interstitial C near the interface of SiO2 on 4H-SiC(11-20), 1.3 Å into the amorphous SiO2 from interface 2, bonded to 1 C + 1 H + 1 O + 1 Si at charge +2, bonded to 1 O + 2 Si at charge -2 | r²SCAN (remark: one site in one model; a metastable level in HSE06; the defect moves or rebonds away from this site; the same calculation in HSE06 missed its lab check) | transition level above valence band of 4H-SiC (+2/+1) 0.74 eV
extra oxygen atom in an interstitial position near the Al2O3/SiC(0001) boundary (4H polytype), 0.4 Å into the amorphous Al2O3 from interface 2, the C face, (000-1), of 4H-SiC against Al2O3, bonded to 1 C + 2 Si at charge +2, bonded to 1 Al + 1 C at charge -2 | HSE (remark: one site in one model; one charge is only metastable; this method missed its lab check) | transition level above valence band of 4H-SiC (+1/0) -0.43 eV | transition level below conduction band of 4H-SiC (+1/0) 3.56 eV | transition level above valence band of amorphous Al2O3 (+1/0) 1.98 eV | transition level below conduction band of amorphous Al2O3 (+1/0) 3.46 eV